Computed values

crystal; symmetry; theory; remark; E_mix (ref. Mg₂SnPBr₃ and Ca₂SnPBr₃, both P4/mmm) [meV atom⁻¹]
orthorhombic CaMgSnPBr₃; Pmmm, orthorhombic; GGA-PBEsol; doubtful: the cell and its end members may not have kept one structure; 11.46